[r2SCAN+U+rVV10] TlMnAsI6 (P312): ΔE to next VB (same spin) = 0.18 eV
[r2SCAN+U+rVV10] NaPbMnBr5 (C2/c): ΔE to next VB (same spin) = 0.19 eV
[r2SCAN] CdIr2O6 (P-31m): ΔE to next VB (same spin) = 0.00 eV
[r2SCAN] orthorhombic LiO2: ΔE to next VB (same spin) = 0.18 eV
[r2SCAN] BaZnPuO5 (C2/c): ΔE to next VB (same spin) = 0.02 eV
[r2SCAN+rVV10] Cs2AgBr3Cl (Amm2): ΔE to next VB (same spin) = 0.76 eV
[r2SCAN+rVV10] NaAgMnTe2 (P3m1): ΔE to next VB (same spin) = 0.01 eV
[r2SCAN] Ba2CaCu2CdO6 (P4/mmm): ΔE to next VB (same spin) = 0.00 eV
[r2SCAN+U] NaCeF4 (I4_1/amd): ΔE to next VB (same spin) = 0.00 eV
[r2SCAN+U] Mg2VO3 (P-3m1): ΔE to next VB (same spin) = 0.00 eV
[r2SCAN+rVV10] O2F (Cm): ΔE to next VB (same spin) = 1.16 eV
[r2SCAN+U] AcCdCr2O8 (I-4m2): ΔE to next VB (same spin) = 2.00 eV
[r2SCAN+rVV10] K3ReS4 (Cmc2_1): ΔE to next VB (same spin) = 0.00 eV
[r2SCAN+rVV10] Mn(C3H6O)2(SCN)2 (P-1): ΔE to next VB (same spin) = 0.42 eV
[r2SCAN+U] pyrochlore Mn2Sb2O7: ΔE to next VB (same spin) = 0.00 eV
[r2SCAN+U] CaMnTi8(PO4)12 (R-3): ΔE to next VB (same spin) = 0.00 eV, energy separation between the spin-up and spin-down valence-band maxima = 0.12 eV
[r2SCAN] KCo2Se2 (I4/mmm): ΔE to next VB (same spin) = 0.09 eV
[r2SCAN+rVV10] C10H11Cl5N2Re (P2_1/m): ΔE to next VB (same spin) = 0.00 eV
[r2SCAN] Ra3CaAm2O9 (P-3m1): ΔE to next VB (same spin) = 0.09 eV
[r2SCAN+U] Na4AlCr3O8 (R-3m): ΔE to next VB (same spin) = 0.03 eV
[r2SCAN+U] FrMnInF6 (Imma): ΔE to next VB (same spin) = 0.36 eV
[r2SCAN+U] RbMoO(PO4)Cl (P4/nmm): ΔE to next VB (same spin) = 0.09 eV
[r2SCAN] SrZnIrO5 (C2/c): ΔE to next VB (same spin) = 0.00 eV
[r2SCAN] Y6CrGe2S14 (P1): ΔE to next VB (same spin) = 1.26 eV
[r2SCAN+rVV10] CuAlCr4Te8 (F-43m): ΔE to next VB (same spin) = 0.00 eV
[r2SCAN] CsGdCdO3 (Cmcm): ΔE to next VB (same spin) = 0.00 eV
[r2SCAN+U+rVV10] CoGa2Br6Cl2 (C2/m): ΔE to next VB (same spin) = 0.00 eV
[r2SCAN] Ba2ScOsO6 (Fm-3m): ΔE to next VB (same spin) = 0.37 eV
[r2SCAN+U] Fe2Nb2O7 (C2/m): ΔE to next VB (same spin) = 0.06 eV
[r2SCAN] ZnRhPuO6 (P-31c): ΔE to next VB (same spin) = 0.00 eV
[r2SCAN+rVV10] C20H32CoN10O8 (P-1): ΔE to next VB (same spin) = 0.06 eV, energy separation between the spin-up and spin-down valence-band maxima = 0.23 eV
[r2SCAN] Li2Y2US6 (C2/m): ΔE to next VB (same spin) = 0.02 eV